Calculated properties

rev-vdW-DF2 run on the reaction Nb(CH3)3Cl2* → Nb(CH2)(CH3)2Cl2* + H* on Si-terminated NbSi2(10-12) precovered with 3.3 N(CH3)2 per nm², 1.53 nm² cell (remark: the layer rearranges into a higher form than its reference, and a lower one may exist; the search may have missed a lower arrangement of the layer) finished: dTS(C-H), breaking bond = 1.71 Å, absolute value of the transition-state imaginary frequency, frozen slab = 783 cm⁻¹, q_ads(TS), net Bader charge = -1.63 e, change in forward activation energy on including zero-point energy = -0.14 eV